With r2SCAN on HSE06 geometries, we obtain for Ge on Si's site next to interstitial H in β-Si3N4 (P63/m) (charge 0, spin 1/2, about Cs symmetry, nucleus: N with 3 Si at 1.74 Å, 3.61 Å from the atom with the most spin) (remark: this charge is never the stable one) a ¹⁴N NQCC of -2.28 MHz and a ∫(ρ↑ − ρ↓) dV over the atom's Voronoi cell of 0.026 electrons.